DFT results

When interstitial H near the interface of SiO2 on the polar faces of Al0.25Ga0.75N (2.4 Å into the amorphous SiO2 from interface 1, the metal face, (0001), of Al0.25Ga0.75N against SiO2, bonded to 1 O at charge +1, bonded to 1 Al + 1 Si at charge -1) is calculated with TASK (remark: one site in one model; shallow levels aren't counted; its depth differs with its charge), the stable defect charge at EF − EV = 0, with EV that of Al0.25Ga0.75N is 1 e and the q (EF at Al0.25Ga0.75N CBM) is -1 e. When the reaction H2S(g) → S(surface) + H2(g) on initially bare Au(100), after adsorbing 0.7 S per nm² (1.34 nm² cell) is calculated with RPBE//r2SCAN+rVV10 (remark: r2SCAN+rVV10 missed its lab check), the coverage-averaged reaction energy, 0 → this coverage is 0.01 eV. When the second intermediate in Si–O bond cleavage of Si(OH)2F-OSiH3 (SiO2 cluster model) by H3PO4 in water (6 further explicit waters, etchant at 1 mol/L, associative path; at this point: adduct) is calculated with B3LYP-D4/C-PCM, the Si-O bond distance (bond to the leaving group) is 1.970 angstrom. We ran ωB97M-V//r2SCAN+rVV10 on MoF6 on the unhydroxylated clean wz-ZnO(10-10) surface (coverage 0.75 per nm², intact) (remark: not checked against measurements; at best metastable, as a reacted form is lower in r2SCAN+rVV10; a bond of the surface opens) and found that its E_ads (negative for stable adsorption) is -2.38 eV. When cubic ZnS (F-43m) doped with Cl on 6.25% of the S sites (1.6×10²¹ cm⁻³) (periodic array of neutral dopants, at the undoped r2SCAN lattice, no spin-orbit coupling) is calculated with TASK on r2SCAN geometries (remark: not checked against measurements), the Fermi energy referenced to the CBM (RBA, dopant-free host, same electron density) is 0.969 eV and the DOS(EF) of the pristine host under equivalent rigid-band electron doping is 9.6e+21 per eV per cm³. We ran DFT (r2SCAN) on C_{i} migration in cubic PtAl2 (Fm-3m) (at rest C takes a site of Pt and pushes that atom out) (remark: not checked against measurements; the lowest interstitial has a host atom off its site, which may take a high barrier to reach; in the undisturbed crystal it would dissolve less, bind to vacancies more strongly and perhaps move faster) and found that its classical energy barrier to three-dimensional migration (no ZPE) is 1.53 eV and its migration energy for three-dimensional diffusion including zero-point energy is 1.52 eV. When an ordered monolayer of the carboxylic acid C9H18O2 (R-COOH → RCOO* + H*, R = octyl, H* on a surface anion) on pristine (10-10) face of AlN (2.59 molecules per nm², 2 per cell) is calculated with rev-vdW-DF2 (remark: not checked against measurements), the SAM formation energy per molecule vs the unfunctionalized surface and gas-phase precursor (negative if exothermic) is -5.06 eV and the area-normalised energy of reaction between the uncoated substrate and the vapour (negative when exothermic) is -13.1 eV/nm². We ran DFT (r2SCAN) on Zn on Cu's site next to a vacancy of O in Cu2O (Pn-3m) (charge -1, atom: Cu with 1 O at 1.94 Å, 2 Cu at 2.34 to 2.38 Å and 1 Zn at 2.58 Å, 1.5 Å from the defect) and found that its QTAIM atomic charge of Cu in the ground state is 0.19 e and its defect-induced change in the Bader charge on copper is -0.36 e. When randomly distributed Al vacancies in cubic Ni3Al (Pm-3m) (2.9 per 100 lattice sites, or 12% of the Al sites, begun with parallel moments) is calculated with r2SCAN on PBEsol geometries (remark: any ferromagnetism of this host is weak, and may not be real; this functional tends to overestimate metals' moments), the average local moment magnitude is 0.30 μ_B and the max. abs. site magnetic moment is 0.68 μ_B. When the nitrogen-boron pair (N_{O}–B_{Si}) in sinoite (Si2N2O) (charge +1, spin 1/2, about C1 symmetry, nucleus: Si with 1 O at 1.60 Å and 3 N at 1.69 to 1.83 Å, 2.74 Å from the atom with the most spin) is calculated with PBEsol on HSE06 geometries (remark: the isotropic part lacks core polarization), the isotropic part of the ²⁹Si hyperfine tensor is -29.9 MHz and the ²⁹Si anisotropic hyperfine parameter b (with A∥ = a + 2b) is -3.58 MHz. When H_i in amorphous Ga2O3 (180-atom sample no. 8) is calculated with DD-PBE0 + transition-state theory with r2SCAN prefactors (remark: a learned potential made the glass; the activation energy is too high, to judge by measurements), the log10 D_eff [cm²/s] (T = 100 °C, EF = CBM, trapping at q = -1) is -30.0, the log10 D_eff [cm²/s] (T = 200 °C, EF = CBM, trapping at q = -1) is -24.0, the log10 D_eff [cm²/s] (T = 300 °C, EF = CBM, trapping at q = -1) is -20.1 and the log10 D_eff [cm²/s] (T = 400 °C, EF = CBM, trapping at q = -1) is -17.4. We ran DFT (r2SCAN) on Ga_{i} migration in tetragonal WSi2 (I4/mmm) (remark: not checked against measurements; a lower, disordered structure isn't counted) and found that its migration barrier within the (001) plane is 0.48 eV and its activation energy for migration in three dimensions is 2.96 eV. When SiH3CH3 adsorbed on Si-terminated CoSi2(111) precovered with 0.7 iPr-dad per nm² (1.49 nm² cell, iPr-dad: 1,4-diisopropyl-1,4-diazabutadiene) is calculated with optB88-vdW//rev-vdW-DF2 (remark: the same calculation in rev-vdW-DF2 missed its lab check on clean surfaces), the adsorption energy (negative values indicate binding) is -0.47 eV. We ran PBE0-D3(BJ) on r2SCAN+rVV10 geometries on the reaction Si-Si + HCl → Si-Cl + H-Si of one molecule with one Si-Si bond in amorphous SiO_x (x = 1.5) in a supercell of composition Si44O66 (at one 2.37 Å bond picked as typical, with the attacked Si bonded to 3 O and 1 Si, and the leaving Si to 2 O and 2 Si at angles of 99°, 109° and 117° to the bond) (remark: the same calculation in r2SCAN+rVV10 missed its lab check on reaction energies; the glass is a bond-switching model) and found that its energy change on reaction, starting from the free gas and the gas-free glass (negative when favoured) is -0.48 eV. When SiH3CH3(ads) → CH3(ads) + SiH3(ads) on iPr-dad-precovered Ni/Si-terminated NiSi(111) (0.6 iPr-dad per nm²) (1.54 nm² cell, iPr-dad: 1,4-diisopropyl-1,4-diazabutadiene) is calculated with harmonic transition-state theory on rev-vdW-DF2 (remark: this method missed its lab check on clean surfaces' barriers; an adsorbed state may be short-lived; a lower path, on which other bonds change too, may exist), the log10 of the forward rate constant in s⁻¹ at 200 °C is -6.4, the log10 of the forward rate constant in s⁻¹ at 300 °C is -3.3 and the log10 of the forward rate constant in s⁻¹ at 400 °C is -1.1. When S diffusion along the Σ5 (310)[001] symmetric tilt grain boundary in bcc Mo is calculated with DFT (r2SCAN) (remark: this method missed its lab check), the Q = E_f + Em along [001] (E_f = 0 if no defect must form) is 1.34 eV, the Q = E_f + Em along [1-30] (E_f = 0 if no defect must form) is 1.34 eV, the activation energy in the easiest direction minus the bulk value is -1.55 eV and the difference between grain-boundary and bulk activation energies plus segregation energy (lowest-barrier direction) is -3.80 eV.